Simulation summary

With PBEsol, we obtain for the Ti₂MoCu(110) surface (P4/mmm) (film 6.7 angstroms in thickness) a specific surface energy of 2.3 J/m^2.
Calculations on a neutral B vacancy (V(B)) in BaPd₄B (Pnma) (simulation box of 24 atoms) with r2SCAN yield a density of states within about 0.4 eV of the Fermi energy of 0.310 states/eV per atom.
Calculations on KH₃Cu₂P₂O₈F₂ (C2/m) with r2SCAN yield a largest local spin magnetic moment μ_spin of 0.743 Bohr magnetons.
With PBEsol, we obtain for Te on the As site (Te(As)) in a sheet of AsP₃ (substitution level 1/12) a total spin moment ms of the cell of 1 Bohr magnetons and a largest local spin magnetic moment μ_spin of 0.260 Bohr magnetons.